With harmonic transition-state theory on RPBE//rev-vdW-DF2, we obtain for the reaction CH3CH2I* → C2H5* + I* on Ru(0001) precovered with 5.9 Cl per nm² (1.02 nm² cell) (remark: any barrier to entering the layer is left out) a log10 γ (reaction probability per gas-phase collision with the surface, no blocking by the layer, 300 °C) of -14.2. With harmonic transition-state theory on RPBE//rev-vdW-DF2, we obtain for the surface reaction MoOF4_ads → MoF4_ads + O_ads on Mo(110) with 3.6 × 10¹⁴ cm⁻² of preadsorbed C2H5 (periodic surface cell of 1.12 square nanometres) (remark: may be too fast, as any rise to the separated fragments isn't counted) a log10 γ (reaction probability per gas-phase collision with the surface, no blocking by the layer, 300 °C) of 0.0. Calculations on the reaction HCOOH* → CHOH* + O* on Ir(111) precovered with 3.1 acac per nm² (1.61 nm² cell, acac: acetylacetonate) with harmonic transition-state theory on optB88-vdW//rev-vdW-DF2 (remark: the same calculation in rev-vdW-DF2 missed its lab check on clean surfaces' barriers; the layer has a lower arrangement that the search missed; counts from the reactant's rearranged layer; the top may be too high, as its layer is in a higher form than the reactant's; the search may have missed a lower arrangement of the layer) yield a log10 γ (reaction probability per gas-phase collision with the surface, no blocking by the layer, 300 °C) of -15.1. Calculations on the reaction RhCp(CO)2* → RhCp(CO)* + CO* on Rh(100) with harmonic transition-state theory on optB88-vdW//rev-vdW-DF2 (remark: the same calculation in rev-vdW-DF2 missed its lab check on barriers) yield a reactive sticking coefficient at 300 °C (log10) of 0.0. With harmonic transition-state theory on rev-vdW-DF2, we obtain for dissociation of adsorbed Si3H8 into SiH3SiH2SiH2* and H* on Ni-terminated δ-Ni2Si(100) (lattice parameters b < a < c) bearing 5.7 Cl atoms per nm² (periodic surface cell of 1.05 square nanometres) (remark: this method missed its lab check on clean surfaces' barriers) a log10 γ (reaction probability per gas-phase collision with the surface, no blocking by the layer, 300 °C) of 0.0. Calculations on the reaction Mo(C6H6)2* → Mo(C6H6)* + C6H6* on Si-terminated tetragonal MoSi2(112) precovered with 1.2 C6H6 per nm² (periodic surface cell of 1.65 square nanometres) with harmonic transition-state theory on rev-vdW-DF2 (remark: this method missed its lab check on clean surfaces' barriers; the path may rise further; any barrier to entering the layer is left out; only an estimate, as no saddle converged; may be too fast, as any rise to the separated fragments isn't counted) yield a log10 γ (reaction probability per gas-phase collision with the surface, no blocking by the layer, 300 °C) of 0.0. With harmonic transition-state theory on RPBE//rev-vdW-DF2, we obtain for the reaction CoCp2* → Co(Cp)* + (Cp)* on Co/Si-terminated CoSi(100) precovered with 10.2 H per nm² (1.56 nm² cell) (remark: a lower path may have been missed; DFT didn't follow the whole path; may be too fast, as any rise to the separated fragments isn't counted) a log10 γ (reaction probability per gas-phase collision with the surface, no blocking by the layer, 300 °C) of -18.3. Calculations on the reaction Cu(Me-amd)* → Cu* + Me-amd* on Al-terminated θ-CuAl2(001) precovered with 21.9 Cu per nm² (1.46 nm² cell, Me-amd: N,N'-dimethylacetamidinate) with harmonic transition-state theory on r2SCAN+rVV10//rev-vdW-DF2 (remark: the same calculation in rev-vdW-DF2 missed its lab check on clean surfaces' barriers; the layer has a lower arrangement that the search missed; the barrier may be too high, as the path starts above the reactants' lowest state; the surface itself rearranges; counts from the reactant's rearranged layer; the top may be too high, as its layer is in a higher form than the reactant's; the layer is metastable; may be too fast, as any rise to the separated fragments isn't counted) yield a reactive sticking coefficient at 300 °C (log10) of 0.0. With harmonic transition-state theory on optB88-vdW//rev-vdW-DF2, we obtain for AlI3* → AlI2* + I* on F-precovered Al/Ir-terminated IrAl(110) (9.8 F/nm²) (periodic surface cell of 1.02 square nanometres) (remark: the same calculation in rev-vdW-DF2 missed its lab check on clean surfaces' barriers; the layer has a lower arrangement that the search missed; the barrier may be too high, as the path starts above the reactants' lowest state; the saddle has no imaginary mode on a rigid slab; the surface itself rearranges; the layer rearranges into a higher form than its reference, and a lower one may exist; the search may have missed a lower arrangement of the layer; may include a further rebuilding of the surface; may be too fast, as any rise to the separated fragments isn't counted) a log10 γ (reaction probability per gas-phase collision with the surface, no blocking by the layer, 300 °C) of 0.0. Calculations on Ni(PF3)4(ads) → Ni(PF3)3(ads) + PF3(ads) on NiSi2(111) with Si termination with harmonic transition-state theory on RPBE//rev-vdW-DF2 (remark: only an estimate, as no saddle converged) yield a reactive sticking coefficient at 300 °C (log10) of -21.4. With harmonic transition-state theory on r2SCAN+rVV10//rev-vdW-DF2, we obtain for the reaction SiH3Cl* → SiH2Cl* + H* on Si-terminated C54-TiSi2(111) precovered with 4.4 CH3CH(CH3)O per nm² (1.36 nm² cell) (remark: the same calculation in rev-vdW-DF2 missed its lab check on clean surfaces' barriers; the layer has a lower arrangement that the search missed; the surface itself rearranges; counts from the reactant's rearranged layer; the top may be too high, as its layer is in a higher form than the reactant's; the search may have missed a lower arrangement of the layer; any barrier to entering the layer is left out) a log10 γ (reaction probability per gas-phase collision with the surface, no blocking by the layer, 300 °C) of -5.8. Calculations on the reaction CoCp(CO)2* → Co(cyclo[CCHCHCHCH])(CO)2* + H* on Si-terminated CoSi2(111) precovered with 6.1 I per nm² (periodic surface cell of 1.49 square nanometres) with harmonic transition-state theory on RPBE//rev-vdW-DF2 (remark: the layer rearranges into a higher form than its reference, and a lower one may exist; the search may have missed a lower arrangement of the layer; may be too fast, as any rise to the separated fragments isn't counted) yield a log10 γ (reaction probability per gas-phase collision with the surface, no blocking by the layer, 300 °C) of -34.8. Calculations on cleavage of SiH3Cl* into SiH3* and Cl* on CsCl-structured RuSi(110) with Ru/Si termination and 13.4 preadsorbed O per nm² (periodic surface cell of 0.97 square nanometres) with harmonic transition-state theory on optB88-vdW//rev-vdW-DF2 (remark: the same calculation in rev-vdW-DF2 missed its lab check on clean surfaces' barriers; the layer has a lower arrangement that the search missed; the barrier may be too high, as the path starts above the reactants' lowest state; the surface itself rearranges; counts from the reactant's rearranged layer; the top may be too high, as its layer is in a higher form than the reactant's; may include a further rebuilding of the surface) yield a log10 γ (reaction probability per gas-phase collision with the surface, no blocking by the layer, 300 °C) of -24.9. Calculations on the decomposition of AlCl3* to AlCl2* + Cl* over aluminum-terminated Al3Ta(110) with preadsorbed bromine (7.2 atoms/nm²) (1.4 nm² cell) with harmonic transition-state theory on optB88-vdW//rev-vdW-DF2 (remark: the same calculation in rev-vdW-DF2 missed its lab check on clean surfaces' barriers; the layer has a lower arrangement that the search missed; the surface itself rearranges; may include a further rebuilding of the surface; any barrier to entering the layer is left out; may be too fast, as any rise to the separated fragments isn't counted) yield a log10 γ (reaction probability per gas-phase collision with the surface, no blocking by the layer, 300 °C) of -2.5.